Simulation summary

According to r2SCAN meta-GGA, Ni2PtAl2Si [P-3m1] has a volume of 12.5 Å³ per atom.
At the HSEsol level, Sr3PbO4 [R3m] shows a calculated least direct gap of 2.89 eV, a calculated band gap with spin-orbit coupling of 2.13 eV, a density of 6.57 g/cm³ and an energy above competing phases of 16 meV/atom.
According to HSE06 hybrid DFT, alpha-titanium nitride iodide [Pmmn, No. 59] has a calculated least direct gap of 0.44 eV and a calculated band gap with spin-orbit coupling of 0.37 eV.
At the r2SCAN meta-GGA level, the (110) surface of Na7Li [P4/nmm] shows a work function of 2.70 eV.
According to revTPSS, HfNTe [P4/nmm, No. 129] has a volume of 19.7 Å³ per atom.
According to r2SCAN meta-GGA, Ba4Mg3Al4O12 [I4/mmm, No. 139] has a net moment of 0.00 μB per atom.
At the r²SCAN+rVV10 level, the (111) facet of Ba2O [P4/nmm, No. 129] shows a surface energy of 0.41 J/m².
According to r2SCAN meta-GGA, La3VO7 [P6_3, No. 173] has a shear modulus of 42 GPa and a Young's modulus of 112 GPa.
According to r2SCAN meta-GGA, the H interstitial in Tm6Ni3Zn2 [I4/mmm, No. 139] (remark: 4f moments left out) has a binding energy of one added H atom of 1.14 eV, a volume that one added H atom takes up of 1.2 Å³ and a change of the cell's net moment with one H atom added of -0.48 μB.
According to r2SCAN meta-GGA, RbAlW2O8 (rubidium aluminum tungstate) [P-3m1, No. 164] has a bulk modulus of 39 GPa.
According to HSE06 hybrid DFT, ScAl7P8 [P3m1, No. 156] has a calculated band gap of 2.56 eV.
According to r2SCAN meta-GGA, Cs4Nb4Mo3O14 [P-6, No. 174] has a density of 6.17 g/cm³, an energy above competing phases of 62 meV/atom and a cohesive energy of 5.77 eV/atom.
According to r2SCAN meta-GGA, HgZn2BeTe4 [P-42m, No. 111] has an energy of formation of -0.42 eV per atom.
At the r2SCAN meta-GGA level, Zr3Si4SbSe [Amm2, No. 38] shows a bulk modulus of 118 GPa.
According to r²SCAN+rVV10, InAlF6 [R-3, No. 148] has an energy of formation of -3.37 eV per atom.
According to r2SCAN meta-GGA, VCrC2 [R-3m] has a largest atomic moment of 1.74 μB, a magnetisation of 0.00 T, a size of the spin polarisation at Fermi level of 0.00 % and a lead of parallel spins over the best other order of -15 meV per magnetic atom.
According to r2SCAN meta-GGA, the (010) surface of ScPt2In2 [Pmmn] has a work function of 4.01 eV.
According to r²SCAN+rVV10, the (001) facet of Ti6Re2Os3Hg5 [P4/mmm, No. 123] has a surface energy of 0.50 J/m².
At the r²SCAN+rVV10 level, InGa7O11F2 [C2/m, No. 12] shows a net moment of 0.00 μB per atom.
According to HSE06 hybrid DFT, Ac2GaVO6 [I4/m, No. 87] has an energy of formation of -3.00 eV per atom.
At the r2SCAN meta-GGA level, Ba5Hf3C2O10 [Pmma, No. 51] shows a shear modulus of 46 GPa and a Young's modulus of 119 GPa.
According to the study of a defect (r²SCAN, against HSE06's band edges), the H interstitial in alpha-strontium metasilicate [C2/c, No. 15] has a defect's formation energy in mid-gap, under the growth that favours it of 1.12 eV.
At the r2SCAN meta-GGA level, Cs2KCu44Ag6 [P-3m1, No. 164] shows a density of 6.99 g/cm³, an energy above competing phases of 37 meV/atom, a cohesive energy of 3.56 eV/atom and a states at Fermi level of 0.33 per eV per atom.
According to r2SCAN meta-GGA, the (102) facet of Y7Ga16Sb [Amm2, No. 38] has a surface energy of 0.93 J/m².